Simulation summary

NaAlSb4 (space group Pnma), (103) surface | r2SCAN+rVV10 | γ_surf 0.58 J/m2